Simulation summary

Within DD-RSH-CAM, a Cr interstitial in ordered GeSe₀.₇₅S₀.₂₅ in P1̄ (alloy with an ordered atomic arrangement) is found to have a dNN(Cr–S) at q = +2 of 2.36 angstrom and a dNN(Cr–S) at q = 0 of 2.31 angstrom.

Within HSE06, a Cr interstitial in 2H-tungsten disulfide is found to have a dNN(Cr–S) at q = +2 of 2.43 angstrom and a dNN(Cr–S) at q = +1 of 2.48 angstrom.

Within HSE06, interstitial Cr in wurtzite CdS in P63mc is found to have a dNN(Cr–S) at q = +2 of 2.55 angstrom and a dNN(Cr–S) at q = +1 of 2.48 angstrom.

Within DD-RSH-CAM, interstitial Cr in 3R-MoS2 in R3m is found to have a dNN(Cr–S) at q = +2 of 2.41 angstrom, a dNN(Cr–S) at q = +1 of 2.41 angstrom and a dNN(Cr–S) at q = 0 of 2.42 angstrom.